First-principles data

W3ReC4 (space group #187)
functional: r2SCAN
remark: the crystal is unstable
energy released upon reaction with solid Ni: 0.96 eV per Ni atom

WMoC2 (space group #187)
functional: r2SCAN
energy released upon reaction with solid Ni: 0.00 eV per Ni atom
first-step mass gain due to Ni uptake: 0.0 %

α-Al2O3 (space group #167)
functional: r2SCAN
energy released upon reaction with solid Ni: 0.00 eV per Ni atom
first-step mass gain due to Ni uptake: 0.0 %